DFT results

CuGeAsTe in R3m | PET-MAD-S 1.6 (machine-learned potential) | Hill shear modulus: 24.32 GPa | Hill-averaged Young's modulus: 64.18 GPa | elastic modulus C11: 91.34 GPa | elastic modulus C12: 47.70 GPa | elastic modulus C13: 36.18 GPa | elastic modulus C33: 111.3 GPa
AlNi4Sb in F-43m | PET-OMat-S (machine-learned potential) | Hill shear modulus: 33.08 GPa | Hill-averaged Young's modulus: 92.30 GPa | elastic modulus C11: 170.4 GPa | elastic modulus C12: 135.1 GPa | elastic modulus C44: 50.25 GPa | VRH Poisson's ratio: 0.395
Ru2CuNi in Pmm2 | MACE-MPA-0 (machine-learned potential) | Hill shear modulus: 97.20 GPa | Hill-averaged Young's modulus: 253.0 GPa | VRH Poisson's ratio: 0.301 | longitudinal acoustic velocity (polycrystalline average): 5.702 km/s | speed of sound (shear waves, polycrystal): 3.041 km/s | elastic Debye temperature θD: 432.2 K
TiZn₂Se₂S₂ in Fmm2 | GGA-PBEsol | Hill shear modulus: 17.90 GPa | Hill-averaged Young's modulus: 46.05 GPa | VRH Poisson's ratio: 0.286 | longitudinal acoustic velocity (polycrystalline average): 3.770 km/s | speed of sound (shear waves, polycrystal): 2.063 km/s
HfMn2S6 in P-3m1 | rVV10 | Hill shear modulus: 26.07 GPa | Hill-averaged Young's modulus: 64.09 GPa | elastic modulus C11: 136.6 GPa | elastic modulus C12: 28.84 GPa | elastic modulus C13: 13.90 GPa | elastic modulus C33: 38.02 GPa
TiScB₄ in Immm | SevenNet-l3i5 (machine-learned potential) | Hill shear modulus: 161.6 GPa | Hill-averaged Young's modulus: 389.2 GPa | VRH Poisson's ratio: 0.204 | longitudinal acoustic velocity (polycrystalline average): 10.32 km/s | speed of sound (shear waves, polycrystal): 6.290 km/s | elastic Debye temperature θD: 986.4 K [experiment: Sc0.5Ti0.5B2 (alloy, P6/mmm): Debye temperature = 1060 K (calorimetric)]
Pd3Pt3Cu2 in Immm | EAM (force field) | Hill shear modulus: 60.91 GPa | Hill-averaged Young's modulus: 167.0 GPa | maximum zone-centre phonon frequency ω_max of the modelled cell: 228.2 cm⁻¹ | ΔH_mix relative to Pt₃Cu (P4/mmm) and Pd₃Cu (P4/mmm): 29.05 meV per atom | VRH Poisson's ratio: 0.371 | longitudinal acoustic velocity (polycrystalline average): 4.382 km/s
LaNiSb in F-43m | PET-OMAD-S (machine-learned potential) | Hill shear modulus: 35.23 GPa | Hill-averaged Young's modulus: 92.58 GPa | elastic modulus C11: 180.5 GPa | elastic modulus C12: 34.23 GPa | elastic modulus C44: 20.56 GPa | VRH Poisson's ratio: 0.314
Au₇PdCu in P312 | EAM (force field) | Hill shear modulus: 33.05 GPa | Hill-averaged Young's modulus: 93.03 GPa | maximum zone-centre phonon frequency ω_max of the modelled cell: 151.7 cm⁻¹ | ΔH_mix relative to Pd₂Au₇ (P3̄1m) and Cu₂Au₇ (P3̄1m): -0.792 meV per atom | VRH Poisson's ratio: 0.408 | longitudinal acoustic velocity (polycrystalline average): 3.466 km/s
Pb₃Si₄Ge in Pm | PET-MAD-S 1.6 (machine-learned potential) | Hill shear modulus: 23.39 GPa | Hill-averaged Young's modulus: 61.52 GPa | maximum zone-centre phonon frequency ω_max of the modelled cell: 439.6 cm⁻¹ | ΔH_mix relative to Pb₃Ge₅ (Pmm2) and Pb₃Si₅ (Pmm2): 9.647 meV per atom | VRH Poisson's ratio: 0.315 | longitudinal acoustic velocity (polycrystalline average): 3.772 km/s
GaGd₃O₆ in R3 | HSE | Hill shear modulus: 58.48 GPa | Hill-averaged Young's modulus: 154.7 GPa | maximum zone-centre phonon frequency ω_max of the modelled cell: 620.0 cm⁻¹ | maximum local spin moment: 6.939 Bohr magnetons | ΔH_mix relative to Ga₂O₃ (R3̄c) and Gd₂O₃ (R3̄c): 68.67 meV per atom | VRH Poisson's ratio: 0.323
HfScBa₂O₆ in Fm3̄m | SevenNet-l3i5 (machine-learned potential) | Hill shear modulus: 68.33 GPa | Hill-averaged Young's modulus: 175.8 GPa | elastic modulus C11: 242.7 GPa | elastic modulus C12: 84.82 GPa | elastic modulus C44: 62.06 GPa | VRH Poisson's ratio: 0.287